Simulation summary

HSE06 on r2SCAN geometries gives an O atom (neighbours Zn at 1.88 Å (which has 4 O), In at 2.02 Å (5 O), In at 2.08 Å (6 O); 3.49 Å from the defect) at an O vacancy (charge +2; the missing O was bonded to 4 In; nearest metals In at 2.3 Å, In at 2.7 Å, In at 2.7 Å, In at 2.9 Å and In at 3.5 Å) in In-Zn-O in the amorphous phase (In:Zn at. ratio 5:1) (remark: such values missed their lab check; a learned potential made the glass; includes a lasting rearrangement of the glass) a ¹⁷O NMR quadrupolar coupling parameter C_Q of 6.28 MHz and an electric field gradient asymmetry parameter of 0.14.

RPBE//r2SCAN+rVV10 gives the etch step (*N)3Si(OH) + H2O(g) + H2O(g) → (*N)2Si(OH)2 + *NH + H2O(g) (H2O breaking the Si-N back bond, with a second H2O as the proton's relay) on amorphous Si3N4 with NH2 and NH surface densities of 4.3 and 4.3 nm⁻² (at the Si atom initially bonded to one O (1.65 Å) and three N (1.73, 1.78, 1.79 Å), 1.78 Å bond cleaved, 1.16 nm² surface cell) (remark: r2SCAN+rVV10 missed its lab check on barriers; a higher saddle may lie on the way; its edge-sharing tetrahedra may be unusually reactive; one patch of a glass that a learned potential made; one site of one small amorphous model; the surface is metastable, as it has a lower form) an activation barrier relative to the adsorbed reactants of 1.93 eV, a transition-state energy relative to the separated reactants of 1.22 eV and an energy barrier for the back reaction from the adsorbed product complex of 0.77 eV.

r2SCAN + harmonic transition-state theory gives a Si dangling bond (backed by three O) near the interface of SiO2 on Si(111) (model 2) (1.2 Å into the amorphous SiO2 from interface 1, total charge 0, reaction: Si• + H2 → Si-H + H) (remark: one path at one site in one model; only H's modes are counted; no tunnelling; the same calculation in HSE06 missed its lab check) a KIE (kH/kD) of the forward reaction at 125 °C of 5.0, a KIE (kH/kD) of the forward reaction at 400 °C of 3.0, a reverse H/D kinetic isotope effect at 125 °C of 2.3 and a reverse H/D kinetic isotope effect at 400 °C of 1.8.

HSE06 on r2SCAN geometries gives a Ga atom (bonded to 5 O; 3.73 Å from the defect) at interstitial H (charge +1; as a hydroxyl; nearest metals Ga at 2.5 Å, Ga at 2.5 Å, Ga at 2.8 Å, Zn at 3.1 Å and Zn at 3.3 Å) in Ga-Zn-O in the amorphous phase (Ga:Zn at. ratio 5:1) (remark: such values missed their lab check; a learned potential made the glass; the sign means little, as η is near 1) a gallium-71 quadrupolar coupling C_Q of -23.9 MHz.

HSE06 gives C on the Si site complexed with an Al-on-Si substitution in 4H-silicon carbide (4H polytype, charge 0, spin 1/2, on the quasi-cubic site of Si and the quasi-cubic site of Si, about C1 symmetry, nucleus: C with 3 Si at 1.85 to 1.87 Å and 1 Al at 1.96 Å, 3.26 Å from the atom with the most spin) a smallest-magnitude principal value of the ¹³C hyperfine tensor of -0.41 MHz, a middle principal component of the carbon-13 HFC tensor (ordered by magnitude) of -0.52 MHz, an A(¹³C) principal value (largest in magnitude) of 29.6 MHz and a core spin-polarisation contribution to the ¹³C Fermi contact term of -11.4 MHz.

LAK on r2SCAN geometries predicts that an O atom (bonded to 3 In; 2.66 Å from the defect) at an O vacancy (charge +2; the missing O was bonded to 4 In; nearest metals In at 2.3 Å, In at 2.4 Å, In at 2.5 Å, In at 2.8 Å and In at 3.0 Å) in In-Ga-O in the amorphous phase (In:Ga at. ratio 2:1) (remark: such values missed their lab check; a learned potential made the glass) has a ¹⁷O NMR quadrupolar coupling parameter C_Q of 4.88 MHz.

r2SCAN+rVV10 gives the band of the C-C stretch of CH3 bonded to C (mixed with the C-C stretch of CH2 bonded to C and Si; one mode per cell) at the reacting site after the step O-H* + Si(nPr)(OMe)3 → O-Si(nPr)(OMe)2* + MeOH on amorphous SiO2 with 4.1 OH/nm² (cell area 1.5 nm²) (remark: such values missed their lab check in r2SCAN+rVV10; one small patch, and a learned potential made the glass; the product may have lower forms) a vibrational frequency in the harmonic approximation of 1047 cm⁻¹ and a harmonic wavenumber after deuteration (H → D) of 866 cm⁻¹.

r2SCAN gives HfO2 (polar orthorhombic, No. 29) doped with Mg and W on 6.25% and 6.25% of the cation sites respectively (fully relaxed, one Hf28Mg2W2O64 special quasirandom structure (SQS), single-domain, x_1 along the long axis and x_3 along P, with P referenced to fluorite) (remark: not checked against measurements) a piezoelectric charge constant d33 of -1.8 pm/V, a piezoelectric charge constant d31 of -6.8 pm/V, a piezoelectric charge constant d32 of -1.3 pm/V, a piezoelectric charge constant d15 of -5.1 pm/V, a piezoelectric charge constant d24 of 6.8 pm/V and a d33,f of a substrate-clamped film along the c axis of -3.70 pm/V.

r2SCAN ΔSCF gives Ga on As's site next to Se on As's site in zinc-blende GaAs (space group F-43m) (charge -1, atom: Se with 4 Ga at 2.51 to 2.65 Å, part of the defect) (remark: such values missed their lab check, which had only other elements; one k-point can split like atoms by about 0.3 eV) a Se 3d core-level shift with respect to Se_As in the +1 charge state of -0.57 eV, an initial-state component of the Se 3d XPS chemical shift, referenced to selenium substituting for arsenic in the +1 charge state of -0.56 eV and a final-state component of the Se 3d CLS (vs. Se_As with q = +1) of -0.01 eV.

HSE06 predicts that an O vacancy holding one H (charge 0; as H on metal; the missing O was bonded to 1 Ga and 3 Zn; nearest metals Zn at 1.8 Å, Zn at 1.9 Å, Ga at 1.9 Å, Ga at 2.9 Å and Zn at 3.0 Å) in Ga-Zn-O in the amorphous phase (Ga:Zn at. ratio 1:1) (remark: not checked against measurements; a learned potential made the glass; it may ionize in a larger cell) has a relative energy E_rel (zero at the mean of the two neighboring charge states, positive for a never-stable form) of 0.94 eV.

LAK ΔSCF on r2SCAN geometries predicts that an O atom (of a hydroxyl; neighbours Zn at 2.01 Å (which has 4 O), Zn at 2.01 Å (4 O), Zn at 2.04 Å (4 O); H at 0.977 Å; 0.98 Å from the defect) at interstitial H (charge +1; as a hydroxyl; nearest metals Zn at 2.4 Å, Zn at 2.5 Å, Zn at 2.6 Å, Zn at 2.6 Å and Ga at 2.8 Å) in Ga-Zn-O in the amorphous phase (Ga:Zn at. ratio 1:5) (remark: a learned potential made the glass; without the cell's charged background, about 0.2 eV higher per unit of positive charge) has an O 1s core-level binding energy shift relative to the O average in the defect-free film of 1.67 eV.

harmonic transition-state theory on RPBE//rev-vdW-DF2 gives the reaction NiCp(NO)* → Ni(NO)* + (Cp)* on Al/Ni-terminated NiAl(110) precovered with 22.4 Ni per nm² (0.94 nm² cell) (remark: the surface itself rearranges; the layer rearranges into a higher form than its reference, and a lower one may exist; only an estimate, as no saddle converged; may be too fast, as any rise to the separated fragments isn't counted) a log10 of the reactive sticking coefficient at 300 °C of 0.0.